Computed values

crystal & space group & theory & result \\
\hline
triclinic HgCuF$_{3}$ & P$\bar{1}$, no. 2 & r2SCAN meta-GGA & Cu–F nearest-neighbor distance 1.86 Å; Hg–F nearest-neighbor distance 2.25 Å \\
triclinic C$_{4}$H$_{32}$N$_{2}$O$_{20}$P$_{4}$Zn & P$\bar{1}$, no. 2 & r²SCAN+rVV10 & H–O nearest-neighbor distance 0.98 Å; N–H nearest-neighbor distance 1.04 Å; H–C nearest-neighbor distance 1.09 Å; N–C nearest-neighbor distance 1.50 Å; P–O nearest-neighbor distance 1.50 Å; Zn–O nearest-neighbor distance 2.04 Å \\
LaSeF & P-6m2 & r2SCAN meta-GGA & La–F nearest-neighbor distance 2.42 Å; La–Se nearest-neighbor distance 3.21 Å \\
monoclinic CeRbS$_{2}$Cl & P2$_{1}$/m, no. 11 & r²SCAN+rVV10 & Ce–S nearest-neighbor distance 2.66 Å; Ce–Cl nearest-neighbor distance 2.67 Å; Rb–Cl nearest-neighbor distance 3.21 Å \\
tetragonal ZnIr$_{3}$Hf$_{4}$ & I4/mmm, no. 139 & r2SCAN meta-GGA & Hf–Ir nearest-neighbor distance 2.67 Å; Hf–Zn nearest-neighbor distance 2.85 Å \\
monoclinic C$_{10}$H$_{22}$Cl$_{4}$Se$_{2}$Sn & C2/c, no. 15 & r²SCAN+rVV10 & C–H nearest-neighbor distance 1.09 Å; C–Se nearest-neighbor distance 1.96 Å; Sn–Cl nearest-neighbor distance 2.41 Å \\
triclinic FeNi$_{3}$Li$_{3}$O$_{8}$ & P$\bar{1}$, no. 2 & r²SCAN+U & Ni–O nearest-neighbor distance 1.86 Å; Fe–O nearest-neighbor distance 2.00 Å; Li–O nearest-neighbor distance 2.00 Å \\
monoclinic RuMg$_{2}$Na$_{3}$O$_{6}$ & C2/m, no. 12 & r2SCAN meta-GGA & Ru–O nearest-neighbor distance 1.98 Å; Mg–O nearest-neighbor distance 2.10 Å; Na–O nearest-neighbor distance 2.33 Å \\
orthorhombic Ga$_{3}$CuSr$_{4}$ & Pmm2, no. 25 & r2SCAN meta-GGA & Cu–Ga nearest-neighbor distance 2.43 Å; nearest-neighbour spacing d(Ga–Ga) 2.60 Å; Sr–Cu nearest-neighbor distance 3.21 Å; Sr–Ga nearest-neighbor distance 3.24 Å \\
monoclinic Ag$_{2}$Ba$_{2}$Se$_{3}$ & C2/m, no. 12 & r²SCAN+rVV10 & Ag–Se nearest-neighbor distance 2.71 Å; Ba–Se nearest-neighbor distance 3.20 Å \\
monoclinic Ga$_{3}$Ti$_{4}$Sc$_{2}$C$_{3}$ & C2/c, no. 15 & r2SCAN meta-GGA & Ti–C nearest-neighbor distance 2.09 Å; Sc–C nearest-neighbor distance 2.31 Å; nearest-neighbour spacing d(Ga–Ga) 2.74 Å \\
tetragonal AlPtTeO$_{6}$ & P4$_{2}$nm, no. 102 & r2SCAN meta-GGA & Al–O nearest-neighbor distance 1.90 Å; Te–O nearest-neighbor distance 2.01 Å; Pt–O nearest-neighbor distance 2.02 Å \\
rhombohedral BiSnAu$_{2}$ & R$\bar{3}$m, no. 166 & r2SCAN meta-GGA & Au–Sn nearest-neighbor distance 2.82 Å; Au–Bi nearest-neighbor distance 2.96 Å \\
tetragonal Pd$_{3}$NiHf$_{2}$ & P4mm, no. 99 & r2SCAN meta-GGA & Hf–Ni nearest-neighbor distance 2.71 Å; Ni–Pd nearest-neighbor distance 2.72 Å; Hf–Pd nearest-neighbor distance 2.73 Å \\
orthorhombic UBi$_{2}$CaO$_{8}$ & Cmmm, no. 65 & r2SCAN meta-GGA & U–O nearest-neighbor distance 2.04 Å; Bi–O nearest-neighbor distance 2.17 Å; Ca–O nearest-neighbor distance 2.30 Å \\
triclinic C$_{13}$H$_{15}$NO$_{6}$ & P$\bar{1}$, no. 2 & r²SCAN+rVV10 & H–O nearest-neighbor distance 1.01 Å; H–N nearest-neighbor distance 1.03 Å; C–H nearest-neighbor distance 1.08 Å; C–O nearest-neighbor distance 1.22 Å; nearest-neighbour spacing d(C–C) 1.33 Å \\
orthorhombic Zn$_{5}$Ag$_{2}$Ba & Immm, no. 71 & r2SCAN meta-GGA & Ag–Zn nearest-neighbor distance 2.53 Å; nearest-neighbour spacing d(Zn–Zn) 2.57 Å; Ba–Ag nearest-neighbor distance 3.41 Å \\
cubic ScBa$_{2}$AsO$_{6}$ & Fm$\bar{3}$m, no. 225 & r2SCAN meta-GGA & As–O nearest-neighbor distance 1.87 Å; Sc–O nearest-neighbor distance 2.13 Å; Ba–O nearest-neighbor distance 2.83 Å \\
cubic Be$_{13}$Ho & Fm$\bar{3}$c, no. 226 & r2SCAN meta-GGA & nearest-neighbour spacing d(Be–Be) 2.14 Å; Ho–Be nearest-neighbor distance 2.99 Å \\
rhombohedral AgRb$_{6}$Cl$_{8}$ & R$\bar{3}$, no. 148 & r²SCAN+rVV10 & Ag–Cl nearest-neighbor distance 2.65 Å; Rb–Cl nearest-neighbor distance 3.21 Å \\
K2NiTiSe4 & C2/c & r²SCAN+rVV10 & Ni–Se nearest-neighbor distance 2.36 Å; Ti–Se nearest-neighbor distance 2.38 Å; K–Se nearest-neighbor distance 3.46 Å \\
tetragonal Pd$_{6}$NiV & P4/mmm, no. 123 & r2SCAN meta-GGA & nearest-neighbour spacing d(Pd–Pd) 2.70 Å; V–Pd nearest-neighbor distance 2.71 Å; Ni–Pd nearest-neighbor distance 2.73 Å \\
monoclinic Fr₂TlBiCl₆ & P2₁/c & r²SCAN+rVV10 & Bi–Cl nearest-neighbor distance 2.71 Å; Tl–Cl nearest-neighbor distance 3.05 Å; Fr–Cl nearest-neighbor distance 3.56 Å \\
flinkite (Mn$_{3}$AsO$_{8}$H$_{4}$) & - & r²SCAN+U & H–O nearest-neighbor distance 0.97 Å; As–O nearest-neighbor distance 1.69 Å; Mn–O nearest-neighbor distance 1.92 Å \\